r2SCAN on r2SCAN+rVV10 geometries gives a C atom (in C9H10O3Ru; bonded to O, and to 3 Ru of the surface) of reacted tricarbonyl(2,3-dimethylbutadiene)ruthenium (split into C8H10O2Ru (on Ru) and CO (on Ru)) on adsorbate-free Ru (0001) facet (surface concentration Γ = 0.99 nm⁻²) (remark: other products may be lower) a ground-state Bader charge of C of 0.47 e, a Bader charge of C with the core hole (hole charge included) of -0.22 e and a gain in QTAIM electron population of the adsorbate due to the core hole (exaggerates the charge transfer) of 1.21. r2SCAN on r2SCAN+rVV10 geometries predicts that a C atom (in C6H17HfN2; bonded to 3 H and N; 3.9 Å above the adsorbate-free surface's top heavy atom) of the adsorbed product of the step O-Hf(NEtMe)3* + H2 → O-HfH(NEtMe)2* + HNEtMe (earlier: Hf(NEtMe)4 binds at O-H and loses NEtMe as HNEtMe) on (101)-oriented α-cristobalite SiO2 with a single-silanol surface concentration of 4.9 × 10¹⁴ cm⁻² (surface concentration Γ = 0.61 nm⁻²) (remark: the product may have lower forms) has a ground-state Bader charge of C of 0.41 e, a Bader charge of C with the core hole (hole charge included) of -0.73 e and a gain in QTAIM electron population of the adsorbate due to the core hole (exaggerates the charge transfer) of 0.10. r2SCAN on r2SCAN+rVV10 geometries predicts that a C atom (in C2H5S; bonded to 2 H, C and S) of reacted EtSH (split into C2H5S (on Mo) and H (on Mo)) on p(2×1)-O/Mo(110) (0.5 ML, threefold hollow) (surface concentration Γ = 0.89 nm⁻²) (remark: other products may be lower) has a ground-state Bader charge of C of -0.09 e, a Bader charge of C with the core hole (hole charge included) of -1.08 e and a gain in QTAIM electron population of the adsorbate due to the core hole (exaggerates the charge transfer) of 0.67. r2SCAN on r2SCAN+rVV10 geometries gives a C atom (bonded to 3 H and N; one of 4 alike) of intact adsorbed SiMe2(NMe2)2 on amorphous InGaZnO4 bearing 6.9 OH groups per square nanometer (surface concentration Γ = 0.86 nm⁻²) (remark: one small patch, and a learned potential made the glass; the surface is metastable, as it has a lower form; a bond of the surface opens) a ground-state Bader charge of C of 0.33 e, a Bader charge of C with the core hole (hole charge included) of -0.78 e, a gain in QTAIM electron population of the adsorbate due to the core hole (exaggerates the charge transfer) of 0.09 and a range of initial-state C 1s core-level shifts among like atoms (max − min) of 0.27 eV. r2SCAN on r2SCAN+rVV10 geometries predicts that a C atom (bonded to H and 2 C, and to Si of the surface; one of 2 alike) of intact adsorbed CpH on pristine CoSi2(111) terminated by a complete Si–Co–Si triple layer (surface concentration Γ = 0.91 nm⁻²) has a ground-state Bader charge of C of -0.55 e, a Bader charge of C with the core hole (hole charge included) of -1.29 e and a gain in QTAIM electron population of the adsorbate due to the core hole (exaggerates the charge transfer) of 0.65. r2SCAN on r2SCAN+rVV10 geometries gives a C atom (in a molecule with no bond to the surface; bonded to H and 2 O) of intact adsorbed HCOOH on α-Al2O3 (0001) (hydroxylated, bridging OH: 15.3 nm⁻²) (surface concentration Γ = 0.73 nm⁻²) (remark: less sure, as electrons probably drifted into a level that the hole pulls down) a Bader charge of C with the core hole (hole charge included) of 0.51 e and a gain in QTAIM electron population of the adsorbate due to the core hole (exaggerates the charge transfer) of 0.23. r2SCAN on r2SCAN+rVV10 geometries predicts that a C atom (bonded to 3 C, and to Ru of the surface) of intact adsorbed Ru(EtCp)2 on bare, unpassivated (110) RuAl (surface concentration Γ = 1.00 nm⁻²) (remark: partly dissociated, with a bond stretched by over 18%; at best metastable, as a reacted form is lower) has a ground-state Bader charge of C of -0.10 e, a Bader charge of C with the core hole (hole charge included) of -1.15 e and a gain in QTAIM electron population of the adsorbate due to the core hole (exaggerates the charge transfer) of 0.91. r2SCAN gives C on Ge's site next to interstitial H in diamond-cubic Ge (Fd-3m) (at the measured lattice, charge -1, atom: C with 1 H at 1.10 Å and 3 Ge at 2.05 Å, part of the defect) a ground-state Bader charge of C of -0.93 e. r2SCAN on r2SCAN+rVV10 geometries predicts that a C atom (in C7H7O; bonded to H and 2 C; one of 5 alike) of reacted benzaldehyde (turned into C7H7O (with H from the slab, on Si)) on H-terminated Si(100)-(2×1) (one H per dimer atom) (surface concentration Γ = 0.85 nm⁻²) (remark: other products may be lower) has a ground-state Bader charge of C of -0.07 e, a Bader charge of C with the core hole (hole charge included) of -1.27 e, a gain in QTAIM electron population of the adsorbate due to the core hole (exaggerates the charge transfer) of 0.10 and a range of initial-state C 1s core-level shifts among like atoms (max − min) of 0.08 eV. r2SCAN on r2SCAN+rVV10 geometries predicts that a C atom (bonded to 3 H and N; one of 2 alike) of gaseous 2-dimethylaminoethanol (Hdmae) (isolated gas-phase molecule) has a ground-state Bader charge of C of 0.34 e and a Bader charge of C with the core hole (hole charge included) of -0.75 e. r2SCAN on r2SCAN+rVV10 geometries gives a C atom (bonded to H and 2 C, and to Ir of the surface; C-C 1.49 to 1.51 Å, C-surface Ir 2.08 Å; one of 2 alike) of intact adsorbed CoCp2 on adsorbate-free Ir (111) facet (surface concentration Γ = 0.98 nm⁻²) (remark: partly dissociated, with a bond stretched by over 18%) a ground-state Bader charge of C of -0.07 e, a Bader charge of C with the core hole (hole charge included) of -1.04 e, a gain in QTAIM electron population of the adsorbate due to the core hole (exaggerates the charge transfer) of 0.93 and a range of initial-state C 1s core-level shifts among like atoms (max − min) of 0.19 eV. r2SCAN on r2SCAN+rVV10 geometries predicts that a C atom (in CH3Al; bonded to 3 H and Al) of reacted AlMe3 (split into CH3Al (on Co) and 2 × CH3 (on Co)) on bare Co(0001) (coverage 1.19 per nm²) (remark: other products may be lower) has a ground-state Bader charge of C of -0.75 e. r2SCAN on r2SCAN+rVV10 geometries gives a C atom (bonded to H and 2 C, and to Ti of the surface; one of 2 alike) of intact adsorbed benzaldehyde on bare, unpassivated (100) TiN (surface concentration Γ = 0.86 nm⁻²) a ground-state Bader charge of C of -0.25 e, a Bader charge of C with the core hole (hole charge included) of -1.31 e, a gain in QTAIM electron population of the adsorbate due to the core hole (exaggerates the charge transfer) of 0.65 and a range of initial-state C 1s core-level shifts among like atoms (max − min) of 0.29 eV. r2SCAN on r2SCAN+rVV10 geometries gives a C atom (bonded to H and 2 N; C-N 1.33 to 1.34 Å) of intact adsorbed 1,2,4-triazole on amorphous HfO2 with 6.7 OH per nm² (coverage 0.84 per nm²) (remark: one small patch, and a learned potential made the glass) a ground-state Bader charge of C of 1.07 e. r2SCAN on r2SCAN+rVV10 geometries predicts that a C atom (in C2H5S; bonded to 3 H and C) of the adsorbed product of the step OH* + EtSH → SEt* + H2O on hydroxylated bixbyite Y2O3(111), with 3.1 bridging OH per nm² (coverage 0.52 per nm²) (remark: the product may have lower forms) has a ground-state Bader charge of C of 0.06 e, a Bader charge of C with the core hole (hole charge included) of -1.12 e and a gain in QTAIM electron population of the adsorbate due to the core hole (exaggerates the charge transfer) of 0.12. r2SCAN on r2SCAN+rVV10 geometries gives a C atom (bonded to 2 H, O and C; one of 4 alike) of intact adsorbed Si(OEt)4 on bare NiAl(110) (coverage 1.08 per nm²) (remark: partly dissociated, with a bond stretched by over 18%; the hole is probably overscreened in this small cell) a Bader charge of C with the core hole (hole charge included) of -0.56 e and a gain in QTAIM electron population of the adsorbate due to the core hole (exaggerates the charge transfer) of 0.49. r2SCAN gives a F-for-C substitution next to a C vacancy in 4H-silicon carbide (4H polytype, charge state +1, at the C site with 4 Si neighbors at 1.89 Å and the C site with 4 Si neighbors at 1.88–1.90 Å) an average Bader charge of 2 C atoms 3.3 Å from the defect center of -2.67 e, a Bader charge on a single Si atom at 3.3 Å from the defect centre of 2.17 e, an average Bader charge of 2 C atoms 3.4 Å from the defect center of -2.65 e and a Bader charge on a single C atom at 4.6 Å from the defect centre of -2.66 e. r2SCAN on r2SCAN+rVV10 geometries predicts that a C atom (bonded to 2 H and 2 C; one of 2 alike) of intact adsorbed BuOH on bare Cu(111) (coverage 1.14 per nm²) has a ground-state Bader charge of C of 0.06 e and a range of initial-state C 1s core-level shifts among like atoms (max − min) of 0.22 eV. r2SCAN on r2SCAN+rVV10 geometries predicts that a C atom (bonded to O and W, and to O of the surface) of intact adsorbed W(CO)6 on bare, unpassivated (100) MgO (surface concentration Γ = 0.71 nm⁻²) (remark: less sure, as electrons probably drifted into a level that the hole pulls down) has a Bader charge of C with the core hole (hole charge included) of 0.29 e and a gain in QTAIM electron population of the adsorbate due to the core hole (exaggerates the charge transfer) of 0.62. r2SCAN on r2SCAN+rVV10 geometries predicts that a C atom (bonded to H and 2 C) of gaseous N,N'-dimethyl-2,4-pentanediimine (enamine) (Hnacnac) (isolated gas-phase molecule) has a ground-state Bader charge of C of 0.07 e and a Bader charge of C with the core hole (hole charge included) of -1.27 e. r2SCAN on r2SCAN+rVV10 geometries predicts that a C atom (bonded to 2 H and 2 C; C-C 1.52 Å) of gaseous butylamine (BuNH2) (isolated gas-phase molecule) has a ground-state Bader charge of C of 0.08 e and a Bader charge of C with the core hole (hole charge included) of -1.07 e. r2SCAN on r2SCAN+rVV10 geometries gives a C atom (in C2H6ClSi; bonded to 3 H and Si; one of 2 alike) of reacted SiMe3Cl (split into C2H6ClSi (on Ga and N) and CH3 (on Ga)) on bare, unpassivated (10-10) GaN (surface concentration Γ = 1.01 nm⁻²) (remark: other products may be lower) a ground-state Bader charge of C of -0.81 e, a Bader charge of C with the core hole (hole charge included) of -1.44 e and a gain in QTAIM electron population of the adsorbate due to the core hole (exaggerates the charge transfer) of 0.17. r2SCAN on r2SCAN+rVV10 geometries gives a C atom (bonded to 3 C and Ru; one of 2 alike) of intact adsorbed Ru(EtCp)2 on clean (-111)-oriented monoclinic ZrO2 surface (surface concentration Γ = 0.75 nm⁻²) a ground-state Bader charge of C of -0.07 e, a Bader charge of C with the core hole (hole charge included) of -1.17 e and a gain in QTAIM electron population of the adsorbate due to the core hole (exaggerates the charge transfer) of 0.09. r2SCAN on r2SCAN+rVV10 geometries gives a C atom (in C6H17N3Si; bonded to 3 H and N; C-N 1.45 Å) of reacted SiH(NMe2)3 (split into C6H18N3Si (on W) and H (on W)) on adsorbate-free W (110) facet (surface concentration Γ = 0.88 nm⁻²) (remark: other products may be lower) a ground-state Bader charge of C of 0.33 e.